Simulation summary

HSE06 hybrid DFT gives the (100) surface of LiGaO2 (lithium gallate) (Pna21, no. 33) (terminated by LiGaO2 over LiGaO2, from the bulk band edges) an electron affinity χ of 2.71 eV.
HSE06 hybrid DFT predicts that the Sr(La)-N(O) associate in hexagonal lanthana (remark: N_O–Sr_La(+6) may not be converged) has a M_tot (q = +6) of 0 Bohr magnetons.